| Formula | Space group | Case | Theory | Remark | Result |
|---|---|---|---|---|---|
| K3BAs2 | C2/c | P substituting for As, 1 in 8 | r2SCAN+D3(BJ)-ATM | doubtful: it includes the strain energy of another functional's geometry | substitution energy E_sub -0.13 eV |
| TaCoSi | F-43m | W substituting for Ta, 1 in 8 | r2SCAN+SOC | - | substitution energy E_sub 1.85 eV |
| tetragonal Y₅Ir₄In | P4/mmm | neutral Y vacancy (4-fold site), 40-atom supercell | r2SCAN | - | electronic density of states near the Fermi level (within about 0.4 eV) 0.453 states/eV per atom |
| orthorhombic AgCu₅ | Amm2 | - | HSE06 | - | theoretical bandgap 0.00 eV |
| Au5Cu3 | P4/mmm | Ag substituting for Cu (site 1 of 2), 8.33% Ag | r2SCAN | - | electronic density of states near the Fermi level (within about 0.4 eV) 0.269 states/eV per atom |
| double perovskite La₂FeCoO₆ | R3̄ | - | PBEsol+SOC | - | net magnetization 0.50 μB/atom |
| Sc4CoPd2Zn | R-3m | neutral Pd vacancy, 32-atom cell, from the pure elements | BEEF-vdW | doubtful: it includes the strain energy of another functional's geometry | E_f 2.09 eV |
| trigonal Ta₃MoC₂ | P3m1 | Si atom occupying a C lattice site (next to 3 Mo and 3 Ta), 1 out of 8 | r2SCAN | - | a-axis length 3.144 angstrom; unit cell dimension c 9.779 angstrom; doped-site bond distance d_avg, averaged over the 6 nearest neighbours 2.328 angstrom; change in average atomic volume 3.379 % |